Calculated properties

crystal  space group  case  functional  surface energy [J/m²]
calcium pyrovanadate (001) surface  P-1, #2  -  DFT-r2SCAN  0.56
SnSc3B (100) surface  Pm-3m, #221  -  DFT-r2SCAN  1.42
cubic BaCl2  Fm-3m  (211) surface  r2SCAN+rVV10  0.44
Cu2RhZr (001) surface  Pmmn, #59  -  r2SCAN+rVV10  2.08
CaTiB2O6 (10-17) surface  R-3, #148  -  DFT-r2SCAN  0.89
TaSc3N4 (010) surface  Cmmm, #65  -  DFT-r2SCAN  1.54
BiHgNa3 (20-25) surface  R3m, #160  -  r2SCAN+rVV10  0.41
SnAgCu4 (110) surface  F-43m, #216  -  DFT-r2SCAN  1.21
layered α-lithium metaaluminate (10-14) surface  -  -  DFT-r2SCAN  1.12
MgCdTe2  R3m  (01-18) surface  r2SCAN+rVV10  0.42
W2SrO6 (101) surface  Pnma, #62  -  DFT-r2SCAN  0.99
AlAgGeSe4 (101) surface  I-4, #82  -  r2SCAN+rVV10  0.59
Zr2SrO5 (001) surface  Pnma, #62  -  DFT-r2SCAN  0.96
Y2AsSe (10-14) surface  R-3m, #166  -  DFT-r2SCAN  0.69
In2SbTe (001) surface  P4/mmm, #123  -  r2SCAN+rVV10  0.43
ErCu2In  Fm-3m  (100) surface  DFT-r2SCAN  1.42